Simulation summary

## monoclinic LiCa<sub>7</sub>V<sub>8</sub>O<sub>16</sub> (space group #12)
HSE06 results
formation enthalpy: -2.70 eV/atom

## tetragonal MnCoAl<sub>2</sub> (space group #123)
r²SCAN results
formation enthalpy: -0.41 eV/atom

## tetragonal ScPd<sub>7</sub>Ge<sub>2</sub> (space group #139)
r²SCAN results
formation enthalpy: -0.65 eV/atom

## orthorhombic MnPd<sub>2</sub> (space group #65)
r²SCAN results
formation enthalpy: -0.43 eV/atom